Simulation summary

compound	theory	refractive index in r2SCAN	birefringence in r2SCAN
palmierite-type strontium orthovanadate	r2SCAN, on the structure from r2SCANh, of the electrons alone, at long wavelengths	1.893	0.013